Simulation summary

scheelite-type strontium molybdate (gap: G0W0) was studied in G0W0@r2SCAN, where its calculated G0W0 direct quasiparticle gap equals 6.23 eV.